Q: What does PBE0-D3(BJ)/SMD//B3LYP-D4 give for the aqueous cleavage of the Si-N bond of SiF3-NHSiF3 (a cluster model of silicon nitride) by HF2⁻ (3 further explicit waters, etchant at 1 mol/L, associative path) (remark: this method missed its lab check; in ωB97M-V/SMD it lies below a neighboring minimum, so is no barrier from that side)?
A: The Gibbs free energy of TS2 (2 H transfers) relative to the separated reactants at 25 °C is -24.1 kJ mol⁻¹.